Computed values

Calculations on Ca2Ti3O8 (space group C2/m, #12) with r²SCAN yield a lattice thermal conductivity in its best direction at 300 K by the Boltzmann equation in r2SCAN of 3.66 W/(m K).

With r²SCAN, we obtain for Zn2AlTaN4 (space group Pc, #7) a lattice thermal conductivity in its best direction at 300 K by the Boltzmann equation in r2SCAN of 40.13 W/(m K).

Calculations on alpha-sodium metaaluminate (temperature: 300, grain: 20) with r²SCAN yield a lattice thermal conductivity in its best direction at 300 K by the Boltzmann equation in r2SCAN of 27.85 W/(m K), a mean lattice thermal conductivity with one isotope of each element at 300 K by the Boltzmann equation in r2SCAN of 23.01 W/(m K), a share of the heat-carrying phonons' scattering that is by four-phonon collisions at 300 K by the Boltzmann equation in r2SCAN of 6.6 %, a free path beyond which half of the heat is carried at 300 K by the Boltzmann equation in r2SCAN of 14.3 nm, a lattice thermal conductivity along a at 300 K by the Boltzmann equation in r2SCAN of 27.85 W/(m K) and a lattice thermal conductivity along b at 300 K by the Boltzmann equation in r2SCAN of 27.85 W/(m K).

With r²SCAN+rVV10, we obtain for beryllium imide (space group P4/nmm, #129) (temperature: 300) a lattice thermal conductivity in its best direction at 300 K by the Boltzmann equation in r2SCAN of 116.18 W/(m K), a mean lattice thermal conductivity with one isotope of each element at 300 K by the Boltzmann equation in r2SCAN of 80.58 W/(m K), a share of the heat-carrying phonons' scattering that is by four-phonon collisions at 300 K by the Boltzmann equation in r2SCAN of 15.0 %, a free path beyond which half of the heat is carried at 300 K by the Boltzmann equation in r2SCAN of 79.9 nm, a lattice thermal conductivity along a at 300 K by the Boltzmann equation in r2SCAN of 116.18 W/(m K) and a lattice thermal conductivity along b at 300 K by the Boltzmann equation in r2SCAN of 116.18 W/(m K).